First-principles data

r²SCAN+rVV10 predicts that the reaction N-Ta(NH2)2(NMe2)2* + NH3 → N-Ta(NH2)3(NMe2)* + HNMe2 (co-reactant's ligand exchange; following N-H* + Ta(NMe2)5 → N-Ta(NMe2)4* + HNMe2 and then N-Ta(NMe2)4* + NH3 → N-Ta(NH2)(NMe2)3* + HNMe2 and then N-Ta(NH2)(NMe2)3* + NH3 → N-Ta(NH2)2(NMe2)2* + HNMe2; the grafted Ta is bonded to one NH of the surface) on β-Si3N4(0001) with 6.0 NH2 and 6.0 NH per nm² (1.50 nm² cell) (remark: charges from the smooth valence density) has a net charge on the reacting Ta atom from Bader analysis of the transition state of 2.70 e and a net charge on the reacting H atom from Bader analysis of the transition state of 0.50 e.